Simulation summary

DFT (PBEsol) gives a sheet of Pb2SSe a ⟨dNN⟩ of 2.721 Å, an out-of-plane distance between the outermost atoms of 2.774 Å, an a of 4.250 Å, a unit cell dimension b of 4.252 Å and a mean distance between the Pb site and its first-shell neighbors of 2.919 Å.
DFT (PBEsol) predicts that NaAuH2O2 (Pm, no. 6) (on the lattice of NaAgH2O2) has a ⟨dNN⟩ of 1.424 Å and an Au-site bond length averaged over the 10 nearest neighbours of 2.504 Å.
DFT (PBEsol) gives Al4PAs3 (Cm) (-2.25% biaxial strain in the (001) plane, other dimensions held) a ⟨dNN⟩ of 2.381 Å, a shortest As nearest-neighbour distance of 2.403 Å and a distance from As to its farthest first-shell neighbor of 2.427 Å.
DFT (PBE) predicts that ordered Mg0.5Zn0.5F2 (Cmmm, no. 65) (+1.5% shear strain between [010] and [001]) has a ⟨dNN⟩ of 2.024 Å, a shortest F nearest-neighbour distance of 2.011 Å and a distance from F to its farthest first-shell neighbor of 2.081 Å.
DFT (PBEsol) gives ordered Ge0.5Si0.5O2 (Pmn21, no. 31) (+3% shear strain between [001] and [100]) a ⟨dNN⟩ of 1.803 Å, a shortest Si nearest-neighbour distance of 1.775 Å and a distance from Si to its farthest first-shell neighbor of 1.833 Å.
DFT (PBE) gives gamma-Si3N4 (Fd-3m) (+1.8% shear strain between [001] and [110]) a ⟨dNN⟩ of 1.814 Å, a shortest N nearest-neighbour distance of 1.775 Å and a distance from N to its farthest first-shell neighbor of 1.893 Å.
DFT (PBEsol) gives PtAl4 (Ccce, no. 68) (on the lattice of CoAl4) a ⟨dNN⟩ of 2.470 Å and a Pt-site bond length averaged over the 8 nearest neighbours of 2.502 Å.
DFT (PBE) predicts that stannous sulfide (Fm-3m, no. 225) (on the lattice of PbS) has a ⟨dNN⟩ of 3.005 Å and a Sn-site bond length averaged over the 6 nearest neighbours of 3.005 Å.
DFT (PBEsol) predicts that NbZrSi2O8 (I-4m2, no. 119) (+3% biaxial strain in the (110) plane, other dimensions held) has a ⟨dNN⟩ of 1.743 Å, a shortest Zr nearest-neighbour distance of 2.182 Å and a distance from Zr to its farthest first-shell neighbor of 2.286 Å.
DFT (PBE) predicts that silicon(IV) oxide (P6222, no. 180) (+3% biaxial strain in the (10-10) plane, other dimensions held) has a ⟨dNN⟩ of 1.646 Å, a shortest O nearest-neighbour distance of 1.644 Å and a distance from O to its farthest first-shell neighbor of 1.652 Å.
DFT (PBE) gives Ru2CoNi (P3m1) (on the lattice of Ru2IrNi) a ⟨dNN⟩ of 2.596 Å and a Co-site bond length averaged over the 12 nearest neighbours of 2.649 Å.
DFT (PBEsol) gives an atomically thin sheet of Ba3SO6 a ⟨dNN⟩ of 1.947 Å, an out-of-plane distance between the outermost atoms of 6.356 Å, an a of 6.260 Å, a unit cell dimension b of 7.534 Å and a mean distance between the Ba site and its first-shell neighbors of 2.601 Å.
DFT (PBE) gives YPt2Ga2 (I4/mmm, no. 139) (on the lattice of YPt2Si2) a ⟨dNN⟩ of 2.555 Å and a Ga-site bond length averaged over the 5 nearest neighbours of 2.441 Å.
DFT (PBE) predicts that HfCoNiSi2 (I-4m2) (+3% uniaxial strain along [001], other dimensions held) has a ⟨dNN⟩ of 2.406 Å, a shortest Co nearest-neighbour distance of 2.284 Å and a distance from Co to its farthest first-shell neighbor of 2.284 Å.
DFT (PBEsol) predicts that ZrTi5N6 (C2/m, no. 12) (+2.4% uniaxial strain along [010], other dimensions held) has a ⟨dNN⟩ of 2.091 Å, a shortest Zr nearest-neighbour distance of 2.193 Å and a distance from Zr to its farthest first-shell neighbor of 2.211 Å.
DFT (r2SCAN) predicts that ordered Mg0.5Cd0.5GeO2 (Pm, no. 6) (on the lattice of MgCdSn2O4) has a ⟨dNN⟩ of 2.004 Å and a Ge-site bond length averaged over the 4 nearest neighbours of 2.032 Å.